Calculations on AgHg2AlTe4 in I-42m (temperature: 600, bands: hse06, carriers: electrons, doping: 19) with AMSET without the carriers' screening of phonons (r²SCAN's bands fitted to HSE06's, with spin-orbit coupling) yield an AMSET-calculated electron mobility μe at 600 K of 267 cm²/Vs, a second-best-axis μn at 600 K computed with AMSET of 272 cm²/Vs, a polar optical phonon (POP) fraction of intrinsic electron scattering at 600 K of 96 %, a polar optical phonon scattering rate of electrons in the pure crystal at 600 K of 68.2 per ps, an AMSET-calculated mobility at 600 K for an electron concentration of 10¹⁹ cm⁻³ of 187 cm²/Vs and an AMSET n-type conductivity at 600 K for n = 10¹⁹ cm⁻³ of 299 S/cm.
Calculations on ordered Ga1.5Al0.5O3 in R-3 with r²SCAN yield a crystal density of 5.87 g/cm3, a ΔE vs. competing phases of 19 meV per atom and an E_coh of 5.26 eV per atom.
With G0W0 with the Bethe-Salpeter equation (from r²SCAN), we obtain for (As2F2)(AsCl3)6 in P-1 a calculated optical energy gap from BSE on top of G0W0 of 2.61 eV, a lowest direct exciton energy (G0W0+BSE) of 2.61 eV and a calculated exciton binding energy Eb accounted for in the optical band gap of 2.12 eV.
Calculations on La12Rh6Bi in Im-3 with r²SCAN, for the best-conducting or the mean polarisation (remark: above a zero of ε1 at 0.38 eV that is too damped to count) yield an Epl of the lowest plasmon mode (best-conducting or average polarization) of 10.71 eV.